DFT results

When BaGd2Se3 in P-3m1 (on the lattice of BaLa2Se3) is calculated with r2SCAN, the density of states within about 0.2 eV of the Fermi energy is 0.689 states/eV per atom, the DOS spin polarization near EF is -31.01 %, the VRH shear modulus G is 24.97 GPa, the Hill-averaged Young's modulus is 61.56 GPa, the C11 is 67.67 GPa and the C12 is 18.32 GPa.
We ran TM on K₂NaZnF₆ in I4/m (remark: doubtful) and found that its density of states within about 0.2 eV of the Fermi energy is 0.833 states/eV per atom.
When Zn₅CdGeO₈ in Immm is calculated with PBEsol+D3(BJ) (remark: doubtful), the hole effective mass (harmonic mean over directions) is 0.751 mₑ.
We ran mBEEF on Ti2HfVN4 in R3m (+3% biaxial strain in the (0001) plane) and found that its density of states within about 0.2 eV of the Fermi energy is 0.510 states/eV per atom, its ΔE vs. the undeformed cell is 26.37 meV atom⁻¹ and its mean biaxial stress (tension positive) is 14.87 GPa.
We ran HSE06 on La₃Pd₄Pb₄ in Immm and found that its formation enthalpy is -0.8 eV/atom.
We ran PET-OMat-S (machine-learned potential) on LuFeSi in I4/mmm and found that its lowest optical phonon frequency at Γ (imaginary shown as negative) is 93.37 1/cm.
When tristrontium dibismuthide in R-3 is calculated with HSE06 (remark: doubtful: it includes the strain energy of another functional's geometry), the formation enthalpy is -1.1 eV/atom.
We ran r2SCAN on SnAu in R-3m and found that its bulk modulus K is 78 GPa.